compound; symmetry; system; functional; remark; result
the reaction Rh(C2H4)2Cp(g) + 1/2 H2(g) → Rh(s) + CpH(g) + 2 C2H4(g); -; -; RPBE//rev-vdW-DF2; this method missed its lab check, putting depositions too far uphill; "electronic reaction energy 0.00 eV; reaction free energy with each gas at 1 bar (200 °C) -1.23 eV; reaction free energy with each gas at 1 bar (300 °C) -1.48 eV; reaction free energy with each gas at 1 bar (400 °C) -1.72 eV"
gaseous Bi2I6 in the saturated vapor over solid BiI3; -; layered R3̄ phase, primitive cell with Z = 2; rev-vdW-DF2; "this method missed its lab check on differences between like compounds; melting and decomposition are ignored; this functional's sublimation energies depend on the pseudopotentials"; mole fraction (at the temperature where the vapor pressure is 1 Torr) 1.1e-05
amorphous In-Zn oxide (In:Zn = 2:1); -; O atom (bonded to 3 In and 1 Zn at 1.91 to 2.21 Å), defect-free, quenched sample 2; r2SCAN with semicore states; "such values missed their lab check; a learned potential made the glass"; quadrupole coupling C_Q of ¹⁷O 3.31 MHz
amorphous form of InGaZnO₄; -; "O atom (neighbours Ga at 1.84 Å (which has 4 O), Zn at 1.89 Å (3 O), Zn at 2.03 Å (4 O); 3.07 Å from the defect) at interstitial H (charge 0; as H on metal; nearest metals Zn at 1.7 Å, Zn at 1.7 Å, Ga at 3.1 Å, Ga at 3.2 Å and Zn at 3.4 Å)"; DFT-r2SCAN; "a learned potential made the glass; the structure isn't a minimum in HSE06; this form is never the stable one in HSE06"; "isotropic ¹⁷O hyperfine coupling -10.7 MHz; principal ¹⁷O hyperfine value (smallest in size) 4.3 MHz; principal ¹⁷O hyperfine value (middle in size) 4.6 MHz; principal ¹⁷O hyperfine value (largest in size) -41.0 MHz"
cleavage of the Si-N bond in SiH(OH)₂-NHSiH₃ (a Si3N4 model cluster) by aqueous F⁻; -; 3 additional explicit water molecules, 1 M etchant, associative mechanism; PBE0-D3(BJ)/SMD//B3LYP-D4; "this method missed its lab check; ωB97M-V's Si-N barriers are far below those from measured etch rates"; "Gibbs energy barrier at 25 °C (largest rise from the reactants or any minimum reached first) 57.8 kJ/mol; log10 of the Eyring rate per bond in s⁻¹ (25 °C, 1 mol/L of etchant) 2.7"
non-crystalline In–Ga–Zn oxide with [In]:[Ga]:[Zn] = 3:1:2; -; "In atom (neighbours O at 2.18, 2.18, 2.23, 2.25, 2.25 and 2.32 Å; nearest metal Ga at 3.05 Å; 2.59 Å from the defect) at interstitial H (charge +1; as a hydroxyl; nearest metals In at 2.6 Å, In at 2.6 Å, In at 2.7 Å, In at 3.1 Å and In at 3.3 Å)"; DFT-r2SCAN; "not checked against measurements; a learned potential made the glass; without the cell's charged background, about 0.2 eV higher per unit of positive charge; with the core hole its sign may differ"; "initial-state In 1s binding-energy shift (relative to its element's mean in the defect-free film) 0.39 eV; initial-state In 1s binding-energy shift (relative to the same atom without the defect) 0.29 eV"
SiCl3OCH(CH2N(CH3)2)(CH3) adsorbed on Si-terminated NiSi2(111); -; -; rev-vdW-DF2; this method missed its lab check; "adsorption energy (negative if bound) -1.15 eV; formation energy (against CH4(g), NH3(g), H2O(g), SiH4(g), HCl(g) and H2(g)) 0.02 eV"
diamond-cubic Ge; Fd3̄m, cubic; substitutional Au dopant (Au_{Ge}), total spin moment of 1 μB in the 0 charge state and 0 μB in the -1 charge state; HISS; "the spin is unsure; such values missed their lab check"; "relaxation energy (charge 0, from the geometry of charge -1) 0.08 eV; Huang Rhys factor (charge 0, from the geometry of charge -1) 6.8; effective phonon energy (charge 0, along the 0/-1 configuration coordinate) 11 meV; relaxation energy (charge -1, from the geometry of charge 0) 0.11 eV; Huang Rhys factor (charge -1, from the geometry of charge 0) 9.0; effective phonon energy (charge -1, along the 0/-1 configuration coordinate) 12 meV"
bare Cu(111); -; "tetrakis(dimethylamido)hafnium adsorbed on a full inhibitor layer of 1,3-dimethylimidazol-2-ylidene (bound by IMe → C5H7N2* + ½ H2; 3.4 per nm²), 1.48 nm² cell"; r2SCAN+rVV10; not checked against measurements; molecular adsorption energy (negative if bound) -0.77 eV
amorphous In-Ga-Zn oxide (In:Ga:Zn = 1:1:4); -; "O atom (bonded to 3 In and 1 Zn; 3.88 Å from the defect) at interstitial H (charge +1; as a hydroxyl; nearest metals Ga at 2.4 Å, Zn at 2.6 Å, In at 2.6 Å, Ga at 3.1 Å and Ga at 3.5 Å)"; HSE06 on r2SCAN geometries; "such values missed their lab check; a learned potential made the glass"; quadrupole coupling C_Q of ¹⁷O 2.81 MHz
alpha-quartz SiO2; P3221; Hf on Si's site next to interstitial O, charge -2, atom: Hf with 5 O at 1.96 to 2.07 Å, part of the defect; DFT-r2SCAN; -; Bader charge of Hf (ground state) 2.63 e
the gas-phase ion-pair formation e⁻ + SiH2(iBu) → SiH(iBu)⁺ + H⁻ + e⁻; -; -; B2GP-PLYP-D3(BJ)//ωB97X-D3(BJ); not checked against measurements; thermochemical threshold energy at 0 K 10.08 eV
uncovered (1̄11) face of HfO₂ in the monoclinic phase; -; one impact of a neutral 25 eV Ar atom, incident along the normal, aimed at a point 0.1 Å from the highest Hf atom, on a line that passes 1.69 Å from O at the top and 0.10 Å from Hf 0.9 Å below the top, slab at 0 K; RPBE molecular dynamics; "not checked against measurements; one trajectory, not a mean"; "greatest depth of the Ar (below the host's highest atom, negative above it) -0.59 Å; greatest recoil energy of any of the slab's atoms 10.78 eV"
an isolated pair of neutral Rb and Ba atoms; -; lowest electronic state found; scalar-relativistic r2SCAN; -; "energy of the next electron configuration found above the lowest (2 Å apart) 0.06 eV; energy of the next electron configuration found above the lowest (2.2 Å apart) 0.18 eV; energy of the next electron configuration found above the lowest (2.4 Å apart) 0.39 eV; energy of the next electron configuration found above the lowest (2.6 Å apart) 0.30 eV; energy of the next electron configuration found above the lowest (2.8 Å apart) 0.22 eV; energy of the next electron configuration found above the lowest (3 Å apart) 0.22 eV"
the gas-phase dissociation CF3SF5⁺ (in loosely held pieces) → SF4CF3 + F⁺; -; parent molecule: trifluoromethylsulfur pentafluoride; ωB97M-V//ωB97X-D3(BJ); not checked against measurements; dissociation energy at 0 K 11.50 eV
gas-phase reaction Y(EtCp)3 → Y(EtCp)2 + EtCp; -; -; a collision-limit estimate on r2SCAN-D4//PBE0-D3(BJ); not checked against measurements; "log10 of an upper bound on the high-pressure rate constant in s⁻¹ (200 °C) -20.0; log10 of an upper bound on the high-pressure rate constant in s⁻¹ (300 °C) -12.8; log10 of an upper bound on the high-pressure rate constant in s⁻¹ (400 °C) -7.8"
gaseous IrH2F2; -; name: difluorodihydridoiridium; ωB97X-D3(BJ); -; "zero-point energy 0.523 eV; lowest harmonic wavenumber 137 cm-1; highest harmonic wavenumber 2538 cm-1"
near-interface Si dangling bond with two C and one N back-bonds at nitrided SiO₂ on 4H-SiC(112̄0); -; 0.6 Å into the 4H-SiC from interface 2, total charge +1, reaction: Si-H + H on an anion → bare Si + H2; DFT-HSE06; "one path at one site in one model; the reactants have a lower arrangement; this method missed its lab check"; energy of the initial state relative to the neutral dangling bond alone, H2 in the gas and a hole at the valence edge of 4H-SiC -1.86 eV
gaseous AlCl3(AsH3)⁻; -; doublet, anion of: (arsine)trichloroaluminium; ωB97X-D3(BJ); -; "Al-Cl distance (center to ligand) 2.162 Å; Al-As distance 2.549 Å; smallest As-Al-Cl angle 106 degrees; largest As-Al-Cl angle 115 degrees; smallest Cl-Al-Cl angle 109 degrees; largest Cl-Al-Cl angle 110 degrees"
gaseous W(CO)4(PH3); -; name: tetracarbonyl(phosphine)tungsten; ωB97M-V//ωB97X-D3(BJ); -; "C 2p share of the extra electron's orbital in the relaxed anion 39 %; W 5d share of the extra electron's orbital in the relaxed anion 22 %; O 2p share of the extra electron's orbital in the relaxed anion 16 %; W 6s share of the extra electron's orbital in the relaxed anion 4 %; share of the extra electron's orbital in the relaxed anion that lies outside the free atoms' occupied shells 8 %; root-mean-square radius of the extra electron's orbital in the relaxed anion 2.2 Å"
wurtzite ZnO; P6₃mc, hexagonal; Zn-site Ni (Ni_{Zn}), q = +1, S = 3/2, n_def = 1×10²⁰ cm⁻³, without phonon–carrier scattering, orientational average; PBEsol (partly with r2SCAN force constants) + T-matrix and Boltzmann transport; "the same calculation in r2SCAN missed its lab check on dopants that give free carriers; the defect's scattering is probably a little low; leaves out scattering by the defect's spin or reorientation"; lattice thermal conductivity at 300 K (with only the defect's force-constant change) 43.4 W/(m K)
Be-doped, O-deficient anatase TiO₂ (1 Be_Ti + 1 V_O in 16 f.u.); -; relaxed to zero stress, lowest-energy configuration sampled, SG P1, axes as in ideal anatase, a ≤ b; PBEsol on r2SCAN+rVV10 geometries; not checked against measurements; "mean Born effective charge of Ti along a 6.28 e; mean Born effective charge of Ti along b 6.13 e; mean Born effective charge of Ti along c 5.45 e; mean Born effective charge of Be along a 2.66 e; mean Born effective charge of Be along b 1.74 e; mean Born effective charge of Be along c 2.25 e"
reaction Si(OH)₃-OHf(OH)₃ + H₃PO₄ (aqueous Si–O cleavage, Hf silicate cluster model); -; 3 additional explicit water molecules, 1 M etchant, associative mechanism; ωB97M-V/SMD//B3LYP-D4; "this method missed its lab check; the change with temperature is unreliable; the metal has fewer neighbors than in many solids, so may react far more easily than its film; the metal may hold too few waters; forms with a further bridge, which can be much lower, were left out"; "Gibbs energy barrier at 80 °C (largest rise from the reactants or any minimum reached first) 65.5 kJ/mol; log10 of the Eyring rate per bond in s⁻¹ (80 °C, 1 mol/L of etchant) 3.2; Gibbs energy barrier at 160 °C (largest rise from the reactants or any minimum reached first) 67.9 kJ/mol; log10 of the Eyring rate per bond in s⁻¹ (160 °C, 1 mol/L of etchant) 4.8"
w-AlN; -; Al-site Pb (Pb_{Al}), net charge -1 e; DFT-HSE06; -; "on-site force constant of Pb (softest direction) 15.9 eV/Å²; on-site force constant of Pb (intermediate direction) 15.9 eV/Å²; on-site force constant of Pb (stiffest direction) 16.0 eV/Å²"